DFT results

According to DFT (PBEsol), the rubidium copper antimonide Rb5CuSb2 (R-3m, No. 166) has a C33 of 40.07 GPa, a C44 of 2.01 GPa, a ν (Hill average) of 0.349, a longitudinal sound velocity v_l (polycrystalline) of 2.375 km/s, a polycrystalline transverse sound velocity of 1.144 km/s and a Debye temperature (elastic) of 113.1 K.